Ti6Fe2Co3Ir intermetallic in I4mm, -4.5% isotropic strain within the (110) plane | DFT-PBEsol | magnetization M: 0.04 μB per atom
PbMn4Se2Te3 in I-4m2 | WC | magnetization M: 2.00 μB per atom
C12H12Br2Cl2CuN2 in P-1, +3% (001) biaxial strain, out-of-plane dimension fixed | HSE06+D3 | magnetization M: 0.03 μB per atom
Ti2Fe2Ir2SnAl in P-4m2, under uniaxial strain of -3% in the [110] direction, other dimensions fixed | SCAN+rVV10 | magnetization M: 0.13 μB per atom
C20H14MnO10 in P-1 | DFT-r2SCAN | magnetization M: 0.11 μB per atom
Ta4VFe in C2/m | DFT-r2SCAN (remark: doubtful) | magnetization M: 0.05 μB per atom
Cd4MnPd5 intermetallic in P4/mmm, opposite spins on successive (100) layers | DFT-PBEsol | magnetization M: 0.00 μB per atom
cesium potassium vanadium bromide (Cs2KVBr6) in Fm-3m, in the ferromagnetic phase | mTASK | magnetization M: 0.20 μB per atom
Mo2FeB2 in P4/mbm, +0.8% biaxial strain in the (110) plane | DFT-PBEsol | magnetization M: 0.36 μB per atom
UWB4 in Cmmm, +3% biaxial strain in the (001) plane, other dimensions held | BLYP (remark: doubtful) | magnetization M: 0.20 μB per atom
yttrium cobalt nickel silicide (Y2CoNi4Si3) in P-4m2, under an applied pressure of 6 GPa | DFT (LDA) | magnetization M: 0.16 μB per atom
C10H14FeN4O12 in P-1, at 4 GPa | DFT-HSE06 | magnetization M: 0.10 μB per atom
iron cadmium silicide (Fe2CdSi) in P4/mmm | LDA (VWN) | magnetization M: 0.49 μB per atom
Fe5Al3 in Im-3m, +2% biaxial strain in the (001) plane | DFT-HSE06 | magnetization M: 1.61 μB per atom
rutile MoO2 in P42/mnm, -1.5% biaxial strain in the (110) plane | DFT-PBEsol | magnetization M: 0.33 μB per atom
W2MoVTe8 in P3m1 | PBEsol+SOC | magnetization M: 0.07 μB per atom
IrCr2AsO8 in Cmmm | DFT-r2SCAN (remark: doubtful) | magnetization M: 0.33 μB per atom
Ba2PtNiO6 in Fm-3m | DFT (LDA) | magnetization M: 0.00 μB per atom
neodymium manganese iridium arsenide (Nd2MnIr4As3) in P-4m2 | DFT-HSE06 | magnetization M: 1.05 μB per atom
iron platinum fluoride (FePtF6) in P-31c, opposite spins on successive (0001) layers | DFT (LDA) | magnetization M: 0.00 μB per atom
Hf5Fe4Al in P4/mmm | DFT-r2SCAN | magnetization M: 0.17 μB per atom
magnesium manganese oxide (Mg3MnO4) in Pmmm | LDA+U | magnetization M: 0.00 μB per atom
MnCo4Pd intermetallic in P3m1 | DFT-r2SCAN | magnetization M: 1.84 μB per atom
Ni7Sb in Fm-3m | DFT-PBEsol | magnetization M: 0.23 μB per atom
Fe3PdPtNi7 in Pmmm | HSE12s (remark: doubtful: the cell isn't fully relaxed) | magnetization M: 1.47 μB per atom
perovskite ScVO3 | Hartree-Fock | magnetization M: 0.40 μB per atom
C10H24N2NiO6 in C2 | r2SCAN+rVV10 | magnetization M: 0.05 μB per atom
Hf5MoCo4 intermetallic in P4/mmm | DFT-r2SCAN | magnetization M: 0.33 μB per atom
FeTa2O6 in P42/mnm | PBE0 | magnetization M: 0.44 μB per atom
barium titanium ruthenium oxide (Ba4TiRuO8) in Cmmm, uniaxial strain ∥ [010]: -1.5% | DFT (LDA) | magnetization M: 0.14 μB per atom
CrSn12 intermetallic in Im-3 | DFT-r2SCAN | magnetization M: 0.28 μB per atom
Fe3CuPtNi7 intermetallic in Pmmm | vdW-DF2 | magnetization M: 1.12 μB per atom